Calculated properties

Task: estimate the r2SCAN+rVV10 result for RbSbO3 [R-3].
Answer: Fröhlich polaron coupling constant α_e of conduction-band electrons 2.06, large electron polaron binding energy 109.7 meV, phonon-renormalised electron mass (Fröhlich polaron) 0.637 m0, static dielectric constant used in the polaron calculation 7.1 and mode-averaged longitudinal polar-optical phonon energy 52 meV